DFT results

Sr4CaBi2O2 [P4/mmm, no. 123] by SevenNet-0 (machine-learned potential) -> formation enthalpy -1.76 eV per atom
CoPt2Al4 [R-3m] by r2SCAN -> formation enthalpy -0.93 eV per atom
Y5ZrN6 [C2/m, no. 12] by HSE06 (remark: doubtful: it includes the strain energy of another functional's geometry) -> formation enthalpy -1.85 eV per atom
MgRh3B [Pm-3m, no. 221] by PET-OMAD-S (machine-learned potential) -> formation enthalpy -0.39 eV per atom
Sc2Ni6Ge [C2/m, no. 12] by SevenNet-0 (machine-learned potential) -> formation enthalpy -0.48 eV per atom
ilmenite-type zinc metastannate [R-3, no. 148] by vdW-DF-C09 (remark: doubtful: it includes the strain energy of another functional's geometry) -> formation enthalpy -1.68 eV per atom
Pb8Bi4I3Br [R-3m] by r2SCAN -> formation enthalpy -0.36 eV per atom
HfRhNiSn [F-43m, no. 216] by OFR2 (remark: doubtful: it includes the strain energy of another functional's geometry) -> formation enthalpy -0.60 eV per atom
AlIn4GaSe6 [Cm, no. 8] by r²SCAN+D3(BJ) -> formation enthalpy -0.69 eV per atom
NiCuAl2 [R3m] by r2SCAN -> formation enthalpy -0.10 eV per atom
Cd8TeSe4S3 [Cm, no. 8] by PBEsol -> formation enthalpy -0.54 eV per atom
Sc2Ag2CrW3O16 [P-4m2, no. 115] by r2SCAN -> formation enthalpy -2.21 eV per atom
Ta5Te2 [I4/mmm], sheet, 1 layer by r²SCAN+D3(BJ) -> formation enthalpy -0.14 eV per atom
Sc4RuCu2Ga [R-3m, no. 166] by r2SCAN -> formation enthalpy -0.51 eV per atom
GeSSe [Pmm2, no. 25], sheet, 1 layer by MS1 (remark: doubtful: it includes the strain energy of another functional's geometry) -> formation enthalpy -0.25 eV per atom
Hf2Zr2SO5 [P1, no. 1] by r2SCAN -> formation enthalpy -2.93 eV per atom
BaCu4P2 [R-3m, no. 166] by HSE06 (remark: doubtful: it includes the strain energy of another functional's geometry) -> formation enthalpy -0.47 eV per atom
Ag3Cu2 [R-3m, no. 166] by PET-OMat-S (machine-learned potential) -> formation enthalpy 0.09 eV per atom
RbGaF3 [P-1, no. 2] by LAK (remark: doubtful: it includes the strain energy of another functional's geometry) -> formation enthalpy -2.90 eV per atom
Ce2CuPtIn [Pmc21, no. 26] by HSE06 (remark: doubtful: it includes the strain energy of another functional's geometry) -> formation enthalpy -0.72 eV per atom
LaPdCuSn2 [P4/nmm, no. 129] by HSE06 (remark: doubtful: it includes the strain energy of another functional's geometry) -> formation enthalpy -0.78 eV per atom
FeNi3Ga12 [Amm2, no. 38] by MACE-MPA-0 (machine-learned potential) -> formation enthalpy -0.23 eV per atom
Co8In [I4/mmm, no. 139] by r2SCAN -> formation enthalpy 0.07 eV per atom
MgNiO3 [Pnma] by PBEsol -> formation enthalpy -1.50 eV per atom
InGa5Te3Se3 [Cm, no. 8], sheet, 1 layer by rVV10 -> formation enthalpy -0.33 eV per atom
Rb6Na2Au4Bi3Sb [Cm] by PBEsol -> formation enthalpy -0.37 eV per atom
In5As2Sb3 [R-3m, no. 166] by MACE-MPA-0 (machine-learned potential) -> formation enthalpy -0.01 eV per atom
YZrB4 [P6/mmm, no. 191] by r2SCAN -> formation enthalpy -0.86 eV per atom
Sc2Ni6Si [P-3m1, no. 164] by PET-OMat-S (machine-learned potential) -> formation enthalpy -0.54 eV per atom
Sc4Ir3RhPt4Zn4 [P-43m, no. 215] by PBEsol -> formation enthalpy -0.78 eV per atom
CsTiTeSe [Cc, no. 9] by PBEsol -> formation enthalpy -1.02 eV per atom
Fe4PtPd2Ni3 [P4mm] by PET-OMat-S (machine-learned potential) -> formation enthalpy -0.05 eV per atom